First-principles data

hexagonal La2O3 [P-3m1], Al on La's site next to interstitial H, charge 0, spin 1/2, about C1 symmetry, nucleus: La with 7 O at 2.33 to 2.80 Å and 1 H at 2.69 Å, with the most spin
functional: HSE06
remark: this charge is never the stable one; the cell is far too small for this state; the isotropic part lacks core polarization
principal ¹³⁹La hyperfine value (smallest in size): 42.1 MHz
principal ¹³⁹La hyperfine value (middle in size): 43.0 MHz
principal ¹³⁹La hyperfine value (largest in size): 74.1 MHz